Calculated properties

| Compound | Functional | Result |
|---|---|---|
| 1L-HfNCl/1L-SnSe2 | r2SCAN+rVV10 with HSE06 band edges | electron barrier from the lower sheet into the upper 0.962 eV |
| Pnma GeSe(100)/P-3m1 ZrS2(0001) interface | r2SCAN+rVV10 | work of separation 0.319 J/m²; shortest distance across 3.20 Å; interface dipole -0.705 eV |